At the r2SCAN+D4 level, Ag1 K1 Te1(100) in #129 (7.1-Å-thick slab) shows an ionisation energy of 3.80 eV. According to r²SCAN, Ca3 H2 I4(100) in #139 (8.9-Å-thick slab) has an ionisation energy of 6.60 eV. At the GGA-PBE level, Cd3 Hg1 Te5 Zn1(010) in #8 (4.5-Å-thick slab) shows an ionisation energy of 5.18 eV. According to GGA-PBEsol, As2 Ga1 In1(100) in #31 (4.2-Å-thick slab) has an ionisation energy of 5.20 eV. At the PBE0@PBE level, a 2D sheet of silicon phosphide shows an ionisation energy of 6.54 eV. According to LDA, zinc-blende gallium antimonide(110) in #216 (8.6-Å-thick slab) has an ionisation energy of 4.70 eV. In the lab, the (110) surface of GaSb (F-43m) shows an ionisation energy of 4.79 eV (single crystal, (110) face, 1x1 surface). According to GGA-PBE, theta-alumina(100) (5.8-Å-thick slab) has an ionisation energy of 6.99 eV. According to GGA-PBE, B1 lead sulfide(110) (8.3-Å-thick slab) has an ionisation energy of 4.55 eV. Experiment gives PbS (Fm-3m) an ionisation energy of 5 eV (photoemission threshold). According to GGA-PBE, a 2D sheet of Hf3 S4 Se2 in #8 (N = 2 layers) has an ionisation energy of 5.88 eV. At the LDA level, cesium tetrabromoaluminate(100) in #62 (12.6-Å-thick slab) shows an ionisation energy of 6.98 eV. According to SCAN, alpha-cesium chloride(110) in #221 (14.1-Å-thick slab) has an ionisation energy of 5.69 eV. Experimentally, CsCl (Pm-3m) has an ionisation energy of 7.71 eV (photoelectric threshold). At the TPSS level, the (11-20) surface of SrMg2Bi2 in P-3m1 (9.6 Å film) shows an ionisation energy of 4.00 eV.